Simulation summary

Calculations on a Zn atom (with a share of the trapped electrons; neighbours O at 2.01, 2.05 and 2.17 Å; nearest metal In at 2.77 Å; 4.71 Å from the defect) at interstitial H (charge -1; as a hydroxyl; nearest metals Zn at 2.2 Å, In at 2.4 Å, In at 2.6 Å, Zn at 2.7 Å and Zn at 2.8 Å) in amorphous indium gallium zinc oxide with an atomic ratio of In:Ga:Zn = 2:1:3 with r2SCAN meta-GGA (remark: a learned potential made the glass; it may ionize in a larger cell; metals trap two of the electrons, and in HSE06 such forms are almost never as stable as charge +1) yield a gain of s electrons in the atom's sphere (relative to the same atom without the defect) of 0.07.
With r2SCAN meta-GGA, we obtain for an In atom (with a share of the trapped electrons; neighbours O at 2.10, 2.20, 2.27, 2.40 and 2.53 Å; nearest metal In at 3.00 Å; 1.9 Å from the defect) at an O vacancy (charge 0; the missing O was bonded to 3 In and 1 Ga; nearest metals In at 1.9 Å, In at 2.1 Å, In at 2.4 Å, Ga at 2.4 Å and Ga at 3.7 Å) in amorphous indium gallium zinc oxide with an atomic ratio of In:Ga:Zn = 3:2:1 (remark: a learned potential made the glass; it may ionize in a larger cell) a gain of s electrons in the atom's sphere (relative to the same atom without the defect) of 0.14.
Calculations on a Ga atom (with a share of the trapped electrons; neighbours O at 1.83, 1.92 and 1.96 Å; nearest metal Ga at 2.51 Å; 1.61 Å from the defect) at an O vacancy (charge 0; the missing O was bonded to 3 Ga; nearest metals Ga at 1.6 Å, Ga at 1.6 Å, Ga at 2.7 Å, Ga at 3.1 Å and Ga at 3.6 Å) in amorphous Ga2O3 with r2SCAN meta-GGA (remark: a learned potential made the glass) yield a gain of s electrons in the atom's sphere (relative to the same atom without the defect) of 0.09.